Calculated properties

Calculations on In2GaAs2Sb in Pm with DFT-PBEsol yield a bulk modulus K of 54 GPa.